a free-standing (010) film of 6 cation layers cut from polar orthorhombic (Pca21) ZrO2, polar axis c, with 1 × (O replaced by 2 Cl) on each face per 27 Å² cell by r2SCAN+rVV10 (remark: not checked against measurements) => mean bond length of Cl bound to 2 cations (at the surface) 2.62 Å, mean Bader charge of Cl bound to 2 cations (at the surface) -0.64 e, mean bond length of O bound to 2 cations (at the surface) 1.91 Å, mean Bader charge of O bound to 2 cations (at the surface) -1.14 e, mean bond length of O bound to 4 cations (at the surface) 2.19 Å, mean Bader charge of O bound to 4 cations (at the surface) -1.36 e